Simulation summary

With DFT (PBE), we obtain for PdCuNiSn (Pmm2, no. 25) a volume of 15.0 Å³ per atom.
Calculations on La4Ni3O8 (I4/mmm, no. 139) ((001)-plane biaxial strain: +2%, cell clamped out of plane) with revPBE yield a spin polarisation near the Fermi level of -55.70 % and a largest spin moment on one atom of 0.649 μB.
Calculations on Sr4AgCuO8 (C2/m, no. 12) with DFT (PBE) yield a volume of 14.3 Å³ per atom.
With PBE0@PBE, we obtain for Sr3Si2P4 (C2/c, no. 15) (cell parameters taken from Sr3Si2As4) a computed band gap of 2.33 eV.
Calculations on ordered Ge0.6Si0.4 (R3m, no. 160) (ε_biax = -2.4% in the (0001) plane) with DFT (PBE) yield a lattice constant a of 3.886 Å, a lattice constant c of 49.18 Å, a density of 4.245 g/cm³, a mean distance to the nearest neighbour of 2.395 Å, a shortest distance from Ge to its first shell of neighbours of 2.391 Å and a longest distance from Ge to its first shell of neighbours of 2.482 Å.
With rigid-ion Morse (force field), we obtain for MgTiGeO5 (Amm2, no. 38) ((100)-plane biaxial strain: +4.5%, cell clamped out of plane) an energy relative to the unstrained cell of 53.48 meV/atom and a mean in-plane stress, positive in tension of 14.77 GPa.
Calculations on Bi2Cr2Mn2O9 (Pbam, no. 55) with PBE+U yield a formation energy of -1.86 eV per atom.
Calculations on FeCo3 (Cmmm) (+1.2% biaxial strain in the (001) plane) with DFT (PBEsol) yield a magnetic moment of 1.86 μB per atom.
With DFT (PBEsol), we obtain for MgGeN2 (Pna2_1, no. 33) (cell parameters taken from MgSiN2) a lowest optical phonon at the zone centre (negative if imaginary) of 151.3 cm⁻¹, a mean electronic relative permittivity of 4.744 and a long-wavelength refractive index (mean over directions) of 2.178.
Experimentally, unstrained KZnF3 (perovskite, Pm-3m) has a density of 4.02 g/cm³. Calculations on perovskite KZnF3 (Pm-3m) (-1.5% uniaxial strain along [001]) with DFT (r2SCAN) yield a density of 4.063 g/cm³, a mean distance to the nearest neighbour of 2.181 Å, a shortest distance from Zn to its first shell of neighbours of 1.995 Å, a longest distance from Zn to its first shell of neighbours of 2.034 Å and a mean transverse strain of 0.426 %.
With MACE-MPA-0 (machine-learned potential), we obtain for HfNb3Se8 (Cmmm) a formation energy of -0.75 eV per atom.
With PET-OMAD-S (machine-learned potential), we obtain for ordered Hg0.2Cd0.8S0.8Se0.2 (I-4m2, no. 119) a bulk modulus of 58 GPa.
Calculations on ordered GaP0.4As0.4Sb0.2 (Cm, no. 8) (ε_biax = -3% in the (001) plane) with PBEsol+D3(BJ) yield a hole mass (harmonic mean over directions) of 0.235 m_e.
Calculations on ordered ZnSe0.5Te0.5 (P3m1, no. 156) with DFT (PBEsol) (remark: doubtful: it includes the strain energy of another functional's geometry) yield an energy relative to the R3m structure of 5.09 meV/atom.
Calculations on NbN (P6_3/mmc, no. 194) (cell parameters taken from HfN) with DFT (r2SCAN) yield a lowest optical phonon at the zone centre (negative if imaginary) of 109.6 cm⁻¹.
Calculations on H2Hg2SiO5 (Imm2) with PBEsol+U yield a computed band gap of 0.82 eV.
Calculations on Ni6In2BiSb (Pmm2, no. 25) with PET-OMat-S (machine-learned potential) yield a formation energy of -0.03 eV per atom.
Calculations on a two-dimensional (2D) nanosheet of FeSe (+2% in-plane biaxial strain) with DFT (PBEsol) (remark: doubtful) yield a mean distance to the nearest neighbour of 2.282 Å, a height between the outermost atoms of 2.683 Å, a shortest distance from Fe to its first shell of neighbours of 2.282 Å and a longest distance from Fe to its first shell of neighbours of 2.610 Å.
Calculations on AuAg2In (P-6m2, no. 187) with MACE-MPA-0 (machine-learned potential) (remark: without LO-TO splitting) yield a highest zone-center phonon of 143 cm⁻¹.
Calculations on ordered Al0.6Ga0.4As0.6Sb0.4 (R3m, no. 160) with SevenNet-l3i5 (machine-learned potential) yield a formation energy of -0.30 eV per atom.
With DFT (PBEsol), we obtain for ordered Ga0.5Al0.5P0.5Sb0.5 (I2_12_12_1, no. 24) (under +5.4% shear between [100] and [001]) (remark: doubtful: the gap is so narrow that the bands may be inverted) a hole mass (harmonic mean over directions) of 0.138 m_e.
Calculations on In3PAsSb (P3m1) with PET-OMat-S (machine-learned potential) (remark: without LO-TO splitting) yield a highest zone-center phonon of 286 cm⁻¹.
With r2SCAN+D3(BJ), we obtain for ordered Hg0.5Zn0.5S (P3m1, no. 156) (remark: doubtful: it includes the strain energy of another functional's geometry) a formation energy of -0.61 eV per atom.
With DFT (PBE), we obtain for ordered Sc0.75In0.25N (C2/m, no. 12) ((100)-plane biaxial strain: +1.6%, cell clamped out of plane) a mean distance to the nearest neighbour of 2.265 Å, a shortest distance from In to its first shell of neighbours of 2.362 Å and a longest distance from In to its first shell of neighbours of 2.375 Å.